First-principles data

a Ga dangling bond (backed by two As and one O) with added F near the interface of Al2O3 on Ga-terminated GaAs(001), 0.7 Å into the GaAs from interface 1, the upper cation-terminated (001) face of GaAs against Al2O3; DFT-HSE06 (remark: one site in one model; the site was built around H, so may be tight; a lower structure may be missing; the passivant also bonds to other atoms; not checked against measurements); E_bind(F) referenced to F interstitial 8.4 Å deep in GaAs, E_F at valence-band maximum of GaAs, positive for binding: 2.15 eV; energy to release F into an interstitial site 8.4 Å into GaAs, Fermi level mid-gap in GaAs: 2.50 eV; binding energy (positive if bound) relative to interstitial F 8.4 Å into the GaAs, Fermi level at the CBM of GaAs: 2.26 eV
CN adsorbed on Al/Ru-terminated RuAl(110), A = 1.01 nm²; RPBE//rev-vdW-DF2 (remark: not checked against measurements; lies above a mixture of thinner and denser layers in rev-vdW-DF2); mean formation energy per adsorbate at 8.9 per nm², referenced to CH₄(g), NH₃(g) and H₂(g): 2.88 eV
hydroxylated α-cristobalite SiO₂(101) (single silanols, 4.9 OH/nm²), band of the Si-O stretch of OH bonded to Si (mixed with the motion of the slab's own bonds; the lower in wavenumber of 2 such; 2 modes per cell) at the reacting site after the step O-H* + SiMe3(OMe) → O-SiMe2(OMe)* + CH4, simulation cell of 1.6 nm²; DFT-PBEsol (remark: not checked against measurements; the product may have lower forms); integrated IR absorption intensity per cell, polarised along the surface normal: 230 km/mol
gas-phase proton-transfer reaction Al(CH₃)₂(NH₂) + NH₃ → Al(CH₃)(NH₂)₂ + CH₄; PW6B95-D3(BJ)//ωB97X-D3(BJ) (remark: the same calculation in ωB97M-V missed its lab check on activation energies); enthalpic barrier at 298 K from infinitely separated reactants along the singlet reaction path: 37.4 kJ/mol